Crystal, Symmetry, Case, Functional, Remark, Result
Ti2MnTe6, -, 2D form, r2SCAN, -, density of states within about 0.4 eV of the Fermi level 0.389 states/eV per atom; spin polarisation near the Fermi level 42.78 %; largest spin moment on one atom 3.611 μB
InGaAlAs3, "C2, No. 5", "neutral In antisite on the Ga site (In_Ga) (site 1 of 2), 36-atom cell", r2SCAN, -, mean outward shift of the defect site's first shell of neighbours 0.133 Å; largest shift of a host atom 0.140 Å
AuAg2Sn, "P4/mmm, No. 123", "In substituting for Sn (In_Sn), 1 in 8", HSE06, -, density of states within about 0.4 eV of the Fermi level 0.262 states/eV per atom
BaSrRhGe, R3m, -, mBEEF, doubtful, mean Fermi velocity 2.374 10⁵ m/s
Ba2IrAgN, "P4/mmm, No. 123", "neutral Ir vacancy (V_Ir), 30-atom cell, from the pure elements", HSE06, doubtful: it includes the strain energy of another functional's geometry, formation energy 2.81 eV
Sc3Cu4Si4, "C2/m, No. 12", "neutral Si vacancy (V_Si) (3-fold site), 33-atom cell", PBEsol, -, density of states within about 0.4 eV of the Fermi level 0.368 states/eV per atom
SnGe5Si2, "I-4, No. 82", -, SevenNet-0 (machine-learned potential), -, elastic constant C44 19.26 GPa; Poisson's ratio (Hill average) 0.351; Vickers hardness (empirical estimate) 2.698 GPa; longitudinal speed of sound in a polycrystal 4.086 km/s; transverse speed of sound in a polycrystal 1.957 km/s; elastic Debye temperature 227.3 K
Mg5Pd4Sn, "P4/mmm, No. 123", "In substituting for Mg (In_Mg) (site 3 of 3), 1 in 20", OFR2, doubtful: it includes the strain energy of another functional's geometry, substitution energy 0.46 eV
delta-Y4Zr3O12 (10-11) surface, -, 9.6 Å film, r2SCAN, -, computed smallest direct gap 4.226 eV
Ca2Pd4SnGe3, "C222, No. 21", "Al substituting for Ge (Al_Ge) (4-fold site), 1 in 9", r2SCAN, -, density of states within about 0.4 eV of the Fermi level 0.436 states/eV per atom
CuAu-ordered CuInS2, "P-4m2, No. 115", "Si substituting for In (Si_In), 1 in 8", PBEsol, -, substitution energy 1.07 eV
CuIn2PSe2 (100) surface, "I-4m2, No. 119", 6.2 Å film, HSE12, -, computed smallest direct gap 0.325 eV